According to r2SCAN+rVV10, polar o-Hf0.5Zr0.5O2 co-doped on the cation sublattice with Y (6.25%) and Ta (6.25%) ((001) film, biaxial strain ε = +2%, one quasi-random cation arrangement in a Hf14Zr14Y2Ta2O64 cell) has a mean O bond length of 2.145 Å.